PET-OMat-S (machine-learned potential) gives CrPtTe2 (space group P-3m1) a formation energy of -0.11 eV/atom.
HSEsol predicts that the (100) AuPS4 surface (space group I-4) (13.1 Å thick film) has a calculated smallest direct gap of 1.199 eV.
PBE predicts that the (10-10) HfN surface (space group P6_3/mmc) (10.9 Å thick film) has a surface energy of 2.08 J/m2.
LDA predicts that the (100) In3P2As surface (space group Imm2) (8.3 Å thick film) has a mean distance to the nearest neighbour of 2.521 Å, a distance between the film's outermost nuclei of 6.940 Å and a shortest distance between two atoms of 2.497 Å.
PBE+D3(BJ) predicts that a neutral missing Ba atom (site 2 of 2) in Ba3P4 (space group Cc) (supercell size: 28 atoms, chemical potential limit: P-rich) (remark: doubtful: it includes the strain energy of another functional's geometry) has a formation energy of 2.07 eV.
r2SCAN gives neutral As on the In site (site 2 of 2) in ordered In0.5Ga0.5As0.25Sb0.75 (space group R3m) (supercell of 32 atoms) a density of states within about 0.4 eV of the Fermi level of 0.104 states/eV per atom.
HSE06 predicts that Na4SiO4 (space group P-1) has a calculated band gap of 4.96 eV.
PBE predicts that a neutral Ga-on-Ti antisite in HfTiGa4 (space group I-4m2) (24-atom cell, from the pure elements) has a formation energy of 1.87 eV.